Calculated properties

bare TiN(100), reaction [C5H8N]* + Ru(EtCp)2 → EtCp* + [C5H8N]Ru(EtCp)* (Ru(EtCp)2 = bis(ethylcyclopentadienyl)ruthenium) at a full inhibitor layer of pentanenitrile (bound by BuCN → C5H8N* + ½ H2; 2.8 per nm²), less one molecule per cell,, 1.78 nm² cell
functional: optB88-vdW//r2SCAN+rVV10
remark: not checked against measurements
ΔE, separated reactants → adsorbed products: -0.26 eV

a-HfO₂ with an OH site density of 6.7 sites/nm², reaction O-[C3H9Si]* + ZrCp(NMe2)3 → O-Zr(C5H5)(NMe2)2* + [C3H9Si]NMe2 (ZrCp(NMe2)3 = (cyclopentadienyl)tris(dimethylamido)zirconium) at a full inhibitor layer of (dimethylamino)trimethylsilane (bound by SiMe3(NMe2) + H* → SiC3H9* + C2H7N; 2.5 per nm²), cell footprint 1.19 nm²
functional: HSE06-D3(BJ)//r2SCAN+rVV10
remark: not checked against measurements; a higher saddle may lie on the way; from a constrained structure, not a true saddle; one patch of a glass that a learned potential made
ΔETS (vs. separated reactants): 2.09 eV
activation barrier from the adsorbed state: 2.98 eV

bare ruthenium(0001), bis(2,4-dimethylpentadienyl)ruthenium adsorbed on a full inhibitor layer of (dimethylamino)trimethylsilane (bound by SiMe3(NMe2) → SiC5H14N* + ½ H2; 1.9 per nm²), cell footprint 1.57 nm²
functional: transition-state theory on optB88-vdW//r2SCAN+rVV10
remark: not checked against measurements; with estimated vibrations
log10 of the rate constant for non-dissociative desorption in s⁻¹ at 150 °C: 10.2
log10 of the rate constant for non-dissociative desorption in s⁻¹ at 250 °C: 11.9
log10 of the rate constant for non-dissociative desorption in s⁻¹ at 350 °C: 13.0

a-SiO₂ with an OH site density of 4.1 sites/nm², reaction O-[C10H23Si]* + HfCp(NMe2)3 → O-Hf(C5H5)(NMe2)2* + [C10H23Si]NMe2 (HfCp(NMe2)3 = (cyclopentadienyl)tris(dimethylamido)hafnium) at a full inhibitor layer of (dimethylamino)dimethyl(octyl)silane (bound by SiMe2(nOct)(NMe2) + H* → SiC10H23* + C2H7N; 2.8 per nm²), less one molecule per cell,, A = 1.45 nm², P = 10 Pa
functional: transition-state theory on rev-vdW-DF2//r2SCAN+rVV10
remark: not checked against measurements; one patch of a glass that a learned potential made; the reference layer relaxed to a lower form; the slab has a lower form; with estimated vibrations
log10 of the first-order rate constant for reaction of the adsorbed species, in s⁻¹, at 250 °C: -19.5

bare W(110), H2O adsorbed on a full inhibitor layer of isopropanol (bound by iPrOH → C3H7O* + ½ H2; 4.0 per nm²), 1.48 nm² cell
functional: r2SCAN+rVV10
remark: this method missed its lab check on layers' densities and losses; includes a rearrangement of the surface
energy of molecular adsorption, with negative values meaning bound: -0.53 eV

bare Cu(111), reaction RuCpEt(CO)2 → Ru(C5H5)Et(CO)* + CO* (RuCpEt(CO)2 = dicarbonyl(cyclopentadienyl)(ethyl)ruthenium) at a full inhibitor layer of aniline (bound by aniline → C6H6N* + ½ H2; 5.4 per nm²), less one molecule per cell,, 1.48 nm² cell
functional: r2SCAN+rVV10
remark: not checked against measurements; a lower path may exist; a surface atom is drawn up, over an unknown barrier; from a constrained structure, not a true saddle; the inhibitors move aside, over an unknown barrier
ΔETS (vs. separated reactants): 2.93 eV
activation barrier from the adsorbed state: 3.50 eV
transition-state destabilization by the inhibitor (positive if raised), inhibited minus uninhibited surface at their respective best sites: 3.65 eV